Calculated properties

A neutral Sb vacancy in GaB₄P₄Sb (space group I-4) (40-atom cell, from the pure elements) was studied in HSE06 (remark: doubtful: it includes the strain energy of another functional's geometry), where its defect formation energy equals 4.60 eV.

Within MS1, a neutral Hf-on-Zr antisite (site 2 of 4) in HfZr₄Se₇Te₃ (space group P3m1) (45-atom cell, from the pure elements) (remark: doubtful: it includes the strain energy of another functional's geometry) is found to have a defect formation energy of 0.22 eV.

A neutral S vacancy (site 2 of 3) in MoVS₃Se (space group Pmm2) (24-atom cell, from the pure elements) was studied in PET-OMat-S (machine-learned potential) (remark: doubtful: it includes the strain energy of another functional's geometry), where its defect formation energy equals 2.33 eV.

A neutral H interstitial defect in intermetallic Ta₅Pd (space group P4/mmm) (24-atom cell, from the pure elements) was studied in r2SCAN, where its defect formation energy equals -0.32 eV.

Within r2SCAN, a neutral Mo vacancy (site 2 of 3) in intermetallic Nb₆Mo₅Al (space group C2/m) (24-atom cell, from the pure elements) is found to have a defect formation energy of 2.98 eV.

A neutral B vacancy (site 3 of 8) in cobalt nickel boride (Co₇NiB₈) (space group Pm) (32-atom cell, from the pure elements) was studied in PBEsol, where its defect formation energy equals 1.26 eV.

A neutral Sc vacancy (next to 7 Ag, 1 Bi and 6 Sc) in intermetallic Sc₆Ag₅Bi (space group Immm) (24-atom cell, from the pure elements) was studied in PBEsol (remark: doubtful: it relaxed to a cell whose proportions differ from the given one's by over 8%), where its defect formation energy equals 1.50 eV.

A neutral Cu interstitial defect in calcium indium aluminum fluoride (CaInAlF₆) (space group P312) (27-atom cell, from the pure elements) was studied in HSE06, where its defect formation energy equals 2.69 eV.

A neutral Br vacancy in Bi₃O₄Br (space group P4/mmm) (32-atom cell, from the pure elements) was studied in r2SCAN, where its defect formation energy equals 3.11 eV.

A neutral P vacancy (next to 1 Ga and 3 In) in In₃GaP₃As (space group Amm2) (32-atom cell, from the pure elements) was studied in r2SCAN, where its defect formation energy equals 2.83 eV.

Within HSE06, a neutral La vacancy (next to 3 As, 1 Sb and 2 Te) in La4SbAs2Te (space group P2/m) (32-atom cell, from the pure elements) (remark: doubtful: it includes the strain energy of another functional's geometry) is found to have a defect formation energy of 4.06 eV.

Within PBEsol, a neutral S vacancy (site 1 of 7) in magnesium cadmium zinc sulfide (MgCd₂Zn₄S₇) (space group Cm) (28-atom cell, from the pure elements) is found to have a defect formation energy of 3.86 eV.